unpassivated Ge(100) with a p(2×2) asymmetric-dimer structure compared to a-SiO2 with 4.1 OH sites per square nanometer, initial uptake of SiHCl3 with no inhibitor, precursor partial pressure 10 Pa by transition-state theory on rev-vdW-DF2//r2SCAN+rVV10 (no better than guessing on published processes) (remark: this method missed its lab check on sticking probabilities; first steps on ideal surfaces, not a film's selectivity; one patch of a glass that a learned potential made; the limits are for a further step that takes 1 s or no time; the slab has a lower form; this approach missed its lab check on selectivity; uptake on SiO2 may be too low) → lower bound of the common logarithm of the bare Ge to SiO2 uptake-rate ratio at T = 500 °C -0.1